Crystal & Space group & Case & Method & Result & experiment \\
\hline
β′-MoO$_3$ & P2$_1$/c, No. 14 & +2.25% [010]/[001] shear strain & PBEsol & frequency of the lowest Γ-point optical mode (negative values denote imaginary frequencies) 17.51 cm^-1; average ε$_∞$ 6.184; n$_{avg}$ (long-wavelength limit, mean over directions) 2.487 & unstrained MoO3 (Pnma): electronic permittivity 5.31, refractive index 2.3 \\
CaScCo$_2$Pb$_2$ & P-3m1, No. 164 & - & HSE06 & atomic volume 21 A^3/atom & - \\